Computed values

| Compound | Symmetry | Case | Method | Remark | Phonon thermal conductivity at 300 K with defect-induced force-constant changes but no mass difference [W m-1 K-1] |
|---|---|---|---|---|---|
| 4H-SiC | P63mc | Rh on C's site, 4H polytype, quasi-cubic (k) C site, charge +1, no free-carrier scattering, 1e20 defects/cm³, averaged over directions | r2SCAN + T-matrix and Boltzmann transport | this method missed its lab check on dopants that give free carriers; the defect's scattering is probably a little low | 215 |